Compound, Space group, System, Functional, Formation energy ΔE_f with the Fermi level at the center of the bandgap [eV]
Ba₂BN₂F, Pnma, "Nd on the Ba site (NdBa), 4c site at fractional coordinates (0.03, 0.25, 0.17), growth optimized for forming this defect", r²SCAN with HSE06 band edges, -0.42